Computed values

Al substituting for Mn in MnSe (space group R-3m) (1 in 14) was studied in LDA, where its net spin magnetization integrated over the cell equals 4 μB and its maximum spin magnetic moment on a single atom equals 4.210 μB.
A neutral Pb vacancy in antiperovskite Sr3PbO (space group Pm-3m, #221) (40-atom cell) was studied in PBE0, where its net spin magnetization integrated over the cell equals 2 μB and its maximum spin magnetic moment on a single atom equals 0.024 μB.
Within LDA, Al replacing Si in GeSi2O6 (space group C2, #5) (25% Al) is found to have a net spin magnetization integrated over the cell of 1 μB and a maximum spin magnetic moment on a single atom of 0.151 μB.
Within optB88-vdW, a neutral N vacancy (site 4 of 4) in GeSi2N4 (space group P21/m, #11) (28-atom cell) (remark: doubtful) is found to have a net spin magnetization integrated over the cell of 0.474 μB and a maximum spin magnetic moment on a single atom of 0.183 μB.
Within r2SCAN+D4, Cl replacing Te (next to 3 Ga) in ordered In0.5Ga0.5Te (space group P-6m2, #187) (1 in 16) (remark: doubtful) is found to have a net spin magnetization integrated over the cell of 0.206 μB and a maximum spin magnetic moment on a single atom of 0.017 μB.
Within r2SCAN+rVV10, Mn replacing Si in zinc-blende Si0.5Ge0.5 (1 in 16) is found to have a net spin magnetization integrated over the cell of 3 μB and a maximum spin magnetic moment on a single atom of 3.704 μB.
Within PBE, Cd replacing Al (next to 3 As and 1 P) in ordered In0.5Al0.5P0.75As0.25 (space group R3m, #160) (1 in 8) (remark: doubtful: the moment doesn't fit the electron count, so bands are partly filled on this k-mesh) is found to have a net spin magnetization integrated over the cell of 0.555 μB and a maximum spin magnetic moment on a single atom of 0.054 μB.
N replacing O in lanthanum orthophosphate (space group I41/amd, #141) (1 in 24) was studied in r2SCAN+D3(BJ)-ATM, where its net spin magnetization integrated over the cell equals 1 μB and its maximum spin magnetic moment on a single atom equals 0.498 μB.
Within LDA, a neutral Sc vacancy (site 2 of 2) in ScInN2 (space group P2/m) (24-atom cell) (remark: doubtful: the moment doesn't fit the electron count, so bands are partly filled on this k-mesh) is found to have a net spin magnetization integrated over the cell of 2.057 μB and a maximum spin magnetic moment on a single atom of 0.253 μB.
Within PBEsol, N substituting for O (next to 1 Ge and 2 Sn) in SnGeO4 (space group P2/c) (1 in 16) is found to have a net spin magnetization integrated over the cell of 1 μB and a maximum spin magnetic moment on a single atom of 0.602 μB.
Within PBEsol, As replacing O (site 5 of 7) in orthorhombic lanthanum dititanate (space group Cmc21, #36) (7.14% As) (remark: doubtful) is found to have a net spin magnetization integrated over the cell of 0.500 μB and a maximum spin magnetic moment on a single atom of 0.159 μB.
Within PBE, P substituting for O (next to 1 Sc and 2 Ta) in ScTaO4 (space group Cmmm) (under -3% of biaxial strain in the (100) plane ({110} on the underlying tetragonal axes), 1 in 16) is found to have a net spin magnetization integrated over the cell of 1 μB and a maximum spin magnetic moment on a single atom of 0.516 μB.